Computed values

1. Zn5S4Se (R3m), +1% uniaxial strain along [1-100]: PET-OMat-S (machine-learned potential) elastic strain energy 0.588 meV/atom, σ (uniaxial, tension positive) 0.892 GPa
2. HgCdSe₂ (P3m1), +1.5% strain along the [11̄00] axis, no transverse cell relaxation: PET-OMat-S (machine-learned potential) elastic strain energy 1.314 meV/atom, σ (uniaxial, tension positive) 0.916 GPa
3. SiGe (Imm2), +1% equibiaxial strain in (010): PET-OMAD-S (machine-learned potential) elastic strain energy 2.092 meV/atom, mean in-plane stress σ∥ (positive = tensile) 1.572 GPa
4. γ-Zn₃P₂O₈ (P2₁/c), [001]–[010] shear strain: +4.5%: PET-OMat-S (machine-learned potential) elastic strain energy 2.369 meV/atom, shear component of the stress tensor 1.274 GPa
5. InN, +1.5% equibiaxial strain in (101̄0): PET-OMat-S (machine-learned potential) elastic strain energy 4.613 meV/atom, mean in-plane stress σ∥ (positive = tensile) 3.050 GPa
6. Ir₃Ru₇ (P3m1), [112̄0]–[11̄00] shear strain: +2.25%: MACE-MPA-0 (machine-learned potential) elastic strain energy 5.274 meV/atom, shear component of the stress tensor 5.351 GPa
7. Si₂CGe (Cm), -2.4% strain applied along the [100] axis: PET-OMAD-S (machine-learned potential) elastic strain energy 5.692 meV/atom, σ (uniaxial, tension positive) -4.936 GPa
8. Hf2ZrS6 (P-3m1), -2.25% biaxial strain in the (0001) plane, other dimensions held: PBE+D3(BJ) elastic strain energy 12.64 meV/atom, mean in-plane stress σ∥ (positive = tensile) -4.224 GPa